DFT results

Bi12SiO20 (I23)
functional: G₀W₀@r²SCAN (with r²SCAN's spin-orbit coupling added)
smallest direct bandgap in single-shot GW (G₀W₀) with spin–orbit effects: 3.77 eV
smallest vertical gap minus band gap by single-shot GW including spin-orbit effects: 0.23 eV

tetragonal SiS2 (I-42d), (110) surface
functional: r²SCAN
ionization potential (IP): 7.0 eV

ZnSnSb2 (I-42d), (110) surface
functional: r²SCAN
E_surf: 0.5 J m⁻²

Ti₂Cr₂LaCa₃O₁₂ (P1)
functional: r²SCAN+U
cell volume per atom: 11 Å^3/atom